Computed values

PtClBr3 (Cc) by rVV10 (remark: without LO-TO splitting) → highest-frequency Γ mode without LO–TO splitting 310 cm⁻¹
monoclinic Al4BNPAs3 (Cm) by r²SCAN (remark: without LO-TO splitting) → highest-frequency Γ mode without LO–TO splitting 749 cm⁻¹
rhombohedral In4GaN5 (R-3m) by PBEsol (remark: without LO-TO splitting) → highest-frequency Γ mode without LO–TO splitting 559 cm⁻¹
Au2Al2Se3S (Pm) by PBEsol+D3(BJ) (remark: doubtful: it relaxed to a cell whose proportions differ from the given one's by over 8%; without LO-TO splitting) → highest-frequency Γ mode without LO–TO splitting 468 cm⁻¹
trigonal CsScS2O8 (P-3m1) by PBEsol (remark: without LO-TO splitting) → highest-frequency Γ mode without LO–TO splitting 1261 cm⁻¹
orthorhombic Cs4Br3I (Cmmm) by PBEsol (remark: without LO-TO splitting) → highest-frequency Γ mode without LO–TO splitting 80 cm⁻¹
rhombohedral YCd2SbO6 (R3) by HISS (remark: without LO-TO splitting) → highest-frequency Γ mode without LO–TO splitting 757 cm⁻¹
CdI2-type TiTe2, under uniaxial strain of +1% in the [1-100] direction by LDA (remark: without LO-TO splitting) → highest-frequency Γ mode without LO–TO splitting 276 cm⁻¹
tetragonal HfTiMo2 (P4/mmm) by PET-OMAD-S (machine-learned potential) (remark: without LO-TO splitting) → highest-frequency Γ mode without LO–TO splitting 266 cm⁻¹
cubic MgY3C (Pm-3m) by HSE06 (remark: without LO-TO splitting) → highest-frequency Γ mode without LO–TO splitting 260 cm⁻¹
Hf2RuAu (Fm-3m) by PBEsol (remark: without LO-TO splitting) → highest-frequency Γ mode without LO–TO splitting 137 cm⁻¹
rhombohedral InGa4P2As3 (R3m) by PET-MAD-S 1.6 (machine-learned potential) (remark: without LO-TO splitting) → highest-frequency Γ mode without LO–TO splitting 367 cm⁻¹